Simulation summary

Task: estimate the Stillinger-Weber (force field) result for Cd3HgS3Se in R3m, #160.
Answer: atomic volume 25.6 Å^3/atom

Task: estimate the r2SCAN+D3(BJ)-ATM result for SbScSeSTe in Cm, #8.
Answer: orientationally averaged effective hole mass (harmonic average) 0.488 m₀ and mixing energy relative to SbScSe2Te and SbScS2Te in the Cm structure 12.07 meV/atom

Task: estimate the DFT-PBEsol result for Ra4S3O in C2/m, #12.
Answer: average electronic part of the relative permittivity 5.209 and long-wavelength refractive index n_∞ averaged over polarisation directions 2.282

Task: estimate the DFT (r2SCAN) result for A15 IrV3 (+3% uniaxial strain along [001]).
Answer: average DOS within approximately ±0.2 eV of the Fermi level 0.539 states/eV per atom, E_strain 15.17 meV/atom and stress along the uniaxial loading direction (positive for tension) 11.71 GPa